O on N's site next to interstitial O in β-Si3N4 (P63/m) (charge 0, spin 1/2, on the N site with 3 Si at a mean 1.73 Å, about Cs symmetry, nucleus: N with 3 Si at 1.77 Å, 2.22 Å from the atom with the most spin) was studied in r²SCAN on HSE06 geometries, where its quadrupolar coupling constant CQ for nitrogen-14 equals -0.51 MHz and its Voronoi spin population of the atom equals 0.294 electrons.